DFT results

Ba₂YNbO₆ in P4/mmm | PBE | formation energy: -3.0 eV per atom
VMoSSe₃ in P3m1 | PBE+D3(BJ) | formation energy: -0.8 eV per atom
WS₂ in Fd3̄m | PBE | formation energy: -0.4 eV per atom [experimental value: WS2 (P63/mmc): formation enthalpy = -0.896 eV/atom (298 K)]
Mg₂CdCuO₄ in P4mm | rev-vdW-DF2 | formation energy: -1.6 eV per atom
Pt2GeSi in Pmc21 | r²SCAN (remark: doubtful: it includes the strain energy of another functional's geometry) | formation energy: -0.6 eV per atom
1T-PdSe₂ | PET-MAD-S 1.6 (machine-learned potential) (remark: doubtful: it includes the strain energy of another functional's geometry) | formation energy: -0.3 eV per atom
Mg₂SnGeN₄ in Pc | PBEsol+D3 (remark: doubtful: it includes the strain energy of another functional's geometry) | formation energy: -0.7 eV per atom
MgAg₃ in Cmmm | LAK (remark: doubtful: it includes the strain energy of another functional's geometry) | formation energy: 0.0 eV per atom
CuHf in Pm3̄m | revPBE | formation energy: -0.1 eV per atom
Zr₃V₂GaSn₃ in P6₃/mcm | PBE | formation energy: -0.4 eV per atom
BaPd₂PSb in P4mm | MACE-MPA-0 (machine-learned potential) | formation energy: -0.8 eV per atom
Zr4LiAlC2 in P-6m2 | PBE | formation energy: -0.5 eV per atom